Calculated properties

According to DFT-PBEsol, tetragonal barium molybdate has a lattice parameter a of 5.576 Å, a unit cell dimension c of 12.61 Å, a theoretical density of 5.036 g cm⁻³ and a mean distance to the closest neighbouring atom of 1.932 Å. Experimentally, BaMoO4 (I41/a) has a = 5.58, c = 12.82 Å (tetragonal) and a density of 4.975 g/cm³ (scheelite). At the DFT-PBEsol level, NiRu5 [P-6m2, #187] shows a lattice parameter a of 2.675 Å, a unit cell dimension c of 12.50 Å, a theoretical density of 12.08 g cm⁻³ and a mean distance to the closest neighbouring atom of 2.579 Å.